compound	symmetry	case	functional	remark	result	lab value
monoclinic NaAsH₂	Cm, No. 8	-	GGA-PBEsol	-	volume per atom 16.2 Å^3/atom	-
hexagonal KBaAs (potassium barium arsenide)	P6₃/mmc, No. 194	-	GGA-PBEsol	-	elastic tensor component C13 12.34 GPa; elastic tensor component C33 50.10 GPa; elastic tensor component C44 21.71 GPa; VRH Poisson's ratio 0.254; polycrystalline longitudinal sound velocity 3.450 km s⁻¹; polycrystalline transverse sound velocity 1.982 km s⁻¹	-
trigonal InSb₂ (indium antimonide)	P3̄m1, No. 164	-	HSE	-	density of states N(E) averaged over approximately E_F ± 0.2 eV 0.506 states/eV per atom; average electron speed at the Fermi level 10.58 10⁵ m/s	-
tetragonal B₂CTe	I4̄2d, No. 122	-	DFT-LDA	-	volume per atom 11.2 Å^3/atom	-
Pb4SnSTe4	R-3m	+1% biaxial strain in the (10-10) plane	HSE	-	out-of-plane strain ε_⊥ for the (101̄0) orientation -0.842 %	-
trigonal HfNbSi₂C₄	P3m1, No. 156	-1.5% (0001) biaxial strain	HSE	-	density of states N(E) averaged over approximately E_F ± 0.2 eV 0.348 states/eV per atom; energy relative to the unstrained structure 6.617 meV per atom; average in-plane normal stress (+ tensile, − compressive) -5.793 GPa	-
triclinic PCl₂Br	P1, No. 1	-	DFT-LDA	-	lowest zone-center optical phonon frequency (negative if imaginary) 65.22 1/cm; direction-averaged optical dielectric constant 4.586; orientationally averaged refractive index in the long-wavelength limit 2.141	-
SnO2	C2/m	-	HSE	-	computed lowest direct band-gap energy E_dir 3.591 eV	SnO2 (P42/mnm): band gap 3.6 eV (bulk)
cubic AuNi intermetallic	Pm3̄m, No. 221	-	HSE	-	density of states N(E) averaged over approximately E_F ± 0.2 eV 0.691 states/eV per atom; average electron speed at the Fermi level 4.247 10⁵ m/s	-
monoclinic Mg₂Sn₃O₈ (magnesium tin oxide)	C2/m, No. 12	-	GGA-PBEsol	-	direction-averaged optical dielectric constant 3.765; orientationally averaged refractive index in the long-wavelength limit 1.940	-
VP2	C2/m	+1.6% uniaxial strain along [001], other dimensions held	GGA-PBEsol	-	density of states N(E) averaged over approximately E_F ± 0.2 eV 0.195 states/eV per atom; energy relative to the unstrained structure 3.734 meV per atom; σ (uniaxial, tension positive) 5.476 GPa	-
tetragonal SnGe₅Si₂	I4̄, No. 82	-	rev-vdW-DF2	-	volume per atom 24.5 Å^3/atom	-
tetragonal La₃O₄Cl	P4/mmm, No. 123	-	GGA-PBEsol	-	lowest zone-center optical phonon frequency (negative if imaginary) -36.61 1/cm; direction-averaged optical dielectric constant 4.339; orientationally averaged refractive index in the long-wavelength limit 2.083; signed birefringence (n_ε − n_ω) -0.178	-
CaSn2Se3	Immm	+1.5% shear strain between [001] and [010]	GGA-PBEsol	doubtful	direction-averaged optical dielectric constant 19.64; orientationally averaged refractive index in the long-wavelength limit 4.432	-
trigonal TiReSSe₃	P3m1, No. 156	-	DFT-LDA	-	formation energy -0.69 eV atom⁻¹	-
V2AlC MAX phase	P63/mmc	-1.5% biaxial strain in the (10-10) plane	GGA-PBEsol	-	volume per atom 11.4 Å^3/atom	-
LaCo3Pd2	Cmmm	-3% uniaxial strain along [010], other dimensions held	r²SCAN	-	average nearest-neighbor distance ⟨d_NN⟩ 2.512 Å; minimum first-shell distance around Co 2.338 Å; largest Co–ligand distance in the first coordination shell 2.630 Å	-
hexagonal GdHBr₂	P6₃/mmc, No. 194	keeping the ErHBr₂ lattice	HSE06+D3(BJ)	-	magnetization M 1.75 μB/atom	-
monoclinic RbKZnSn intermetallic	P2₁/m, No. 11	+3.6% (001) biaxial strain	HSE	without LO-TO splitting	top zone-centre optical mode 227 1/cm	-
triclinic P₄SeS	P1̄, No. 2	-	DFT-LDA	doubtful: it relaxed to a cell whose proportions differ from the given one's by over 8%	volume per atom 20.2 Å^3/atom	-
half-Heusler HfCoBi	F4̄3m, No. 216	-	DFT-LDA	without LO-TO splitting	top zone-centre optical mode 229 1/cm	-
monoclinic Nb₈Ni₃Ru intermetallic	C2/m, No. 12	-3% (001) biaxial strain	r²SCAN	-	density of states N(E) averaged over approximately E_F ± 0.4 eV 0.949 states/eV per atom; energy relative to the unstrained structure 23.03 meV per atom; average in-plane normal stress (+ tensile, − compressive) -7.874 GPa	-
orthorhombic Ag₈CuNi intermetallic	Cmmm, No. 65	+3% (001) biaxial strain	PET-OMAD-S (machine-learned potential)	-	volume per atom 15.7 Å^3/atom	-
MgPtO3	Cmcm	-	r²SCAN	-	crystal density 8.760 g/cm^3; average nearest-neighbor distance ⟨d_NN⟩ 2.017 Å; unit-cell edge length a 3.026 Å; cell length b 9.501 Å; c lattice constant 7.051 Å; mean Mg-site bond distance (CN = 8) 2.273 Å	-
trigonal Ga₂AlBSb₄	P3m1, No. 156	-2% (0001) biaxial strain	r²SCAN+SOC	-	volume per atom 25.4 Å^3/atom	-
tetragonal LaSc₂Ni intermetallic	P4/mmm, No. 123	-	HSE	-	computed band gap E_g 0.00 eV	-
tetragonal TiTaSi (titanium tantalum silicide)	P4/nmm, No. 129	-	PET-OMat-S (machine-learned potential)	-	maximum phonon frequency at Γ (simulation cell) 367.5 1/cm	-
Ti5W	P4/mmm	-	r²SCAN	-	crystal density 6.907 g/cm^3; average nearest-neighbor distance ⟨d_NN⟩ 2.773 Å; unit-cell edge length a 3.161 Å; mean first-shell distance at the Ti site 2.918 Å	-
CaCdO2	R-3m	-	DFT-LDA	without LO-TO splitting	top zone-centre optical mode 468 1/cm	-
rhombohedral ZrS₂ (zirconium sulfide)	R3̄m, No. 166	-	HSE06+D3(BJ)	-	computed band gap E_g 1.67 eV	ZrS2 (1T, P-3m1): band gap 1.68 eV
rhombohedral As₂S₂Se	R3m, No. 160	-	rev-vdW-DF2	-	formation energy -0.18 eV atom⁻¹	-
orthorhombic CaZnSi (calcium zinc silicide)	Imma, No. 74	-	optB88-vdW	-	computed band gap E_g 0.00 eV	-